Hf2Sc2IrNi2Zn [R-3m], 2 + 2 superlattice
functional: GGA-PBEsol
formation enthalpy: -0.57 eV atom⁻¹

Cu2GaInO4 [No. 166], periodic 1/1 multilayer
functional: vdW-DF2
remark: doubtful: it includes the strain energy of another functional's geometry
formation enthalpy: -1.36 eV atom⁻¹

GeIr2P2Si [No. 6], periodic 1/1 multilayer
functional: r2SCAN meta-GGA
formation enthalpy: -0.59 eV atom⁻¹

CrGaRu2Zn [No. 123], periodic 1/1 multilayer
functional: AM05
remark: doubtful: it includes the strain energy of another functional's geometry
formation enthalpy: -0.04 eV atom⁻¹

Ga2La2N2PdPt [No. 115], periodic 1/1 multilayer
functional: PET-OMat-S (machine-learned potential)
formation enthalpy: -1.00 eV atom⁻¹

Fe2Pt2RhRu [No. 99], periodic 1/1 multilayer
functional: PET-OMat-S (machine-learned potential)
remark: not the ground state
formation enthalpy: -0.06 eV atom⁻¹

marcasite-type N2Ru
functional: LAK
remark: doubtful: it includes the strain energy of another functional's geometry
formation enthalpy: 0.23 eV atom⁻¹

Co3Ir3Ti2 [No. 166], periodic 1/1 multilayer
functional: GGA-PBEsol
formation enthalpy: -0.48 eV atom⁻¹

C4Fe2LaY [No. 1], periodic 2/2 multilayer
functional: r2SCAN meta-GGA
remark: doubtful
formation enthalpy: -0.27 eV atom⁻¹

CdHgSSe [No. 156], periodic 3/3 multilayer
functional: GGA-PBEsol
formation enthalpy: -0.28 eV atom⁻¹

AuCr3 [No. 223]
functional: SevenNet-0 (machine-learned potential)
formation enthalpy: 0.29 eV atom⁻¹

Ni3Pt [I4/mmm]
functional: r2SCAN meta-GGA
formation enthalpy: -0.09 eV atom⁻¹

Nb3Pt2Ta3 [No. 155], periodic 1/1 multilayer
functional: DFT-LDA
remark: doubtful: it includes the strain energy of another functional's geometry
formation enthalpy: -0.40 eV atom⁻¹

GaRhZn2 [No. 11]
functional: OFR2
remark: doubtful: it includes the strain energy of another functional's geometry
formation enthalpy: -0.34 eV atom⁻¹

GeSnY2 [No. 12], periodic 2/2 multilayer
functional: r2SCAN meta-GGA
formation enthalpy: -0.92 eV atom⁻¹

Bi2GaGe2InSe2 [No. 156], periodic 2/2 multilayer
functional: rev-vdW-DF2
formation enthalpy: -0.16 eV atom⁻¹